Computed values

Sr₄RhSbO₈ (C2/m), +1.5% uniaxial strain parallel to [010]
functional: DFT (PBEsol)
atomic volume: 14.2 Å3/atom